Task: estimate the PBEsol result for Co8TiMn3Ga4 [Pm-3m].
Answer: density of states N(E) averaged over approximately EF ± 0.4 eV 0.592 states/eV per atom, spin polarization around the Fermi energy 61.04 %, modulus of rigidity (Hill average) 88.00 GPa, polycrystalline Young's modulus (Hill) 232.2 GPa, stiffness matrix element C11 265.8 GPa and stiffness matrix element C12 188.7 GPa